Calculated properties

formula & space group & system & functional & average DOS within approximately ±0.4 eV of the Fermi level [states/eV per atom] \\
\hline
NbWSe$_{4}$ & No. 187 & neutral vacant Nb site, 24-atom simulation cell & optB88-vdW & 0.291 \\